First-principles data

CuIr$_2$W (space group P4/mmm, no. 123), lattice fixed to that of WIr$_2$Al; DFT-LDA; N(E) within ~0.2 eV of E$_F$: 0.759 states/eV per atom; ⟨v$_F$⟩: 5.470 10⁵ m/s
L12 Al$_3$Hf; DFT-LDA (remark: doubtful); N(E) within ~0.2 eV of E$_F$: 0.447 states/eV per atom; ⟨v$_F$⟩: 7.706 10⁵ m/s
AlB2-type TiB$_2$; GGA-PBE; N(E) within ~0.2 eV of E$_F$: 0.129 states/eV per atom
Ru$_2$AlTa (space group P4/mmm, no. 123); r2SCAN+rVV10; N(E) within ~0.2 eV of E$_F$: 0.202 states/eV per atom; ⟨v$_F$⟩: 5.011 10⁵ m/s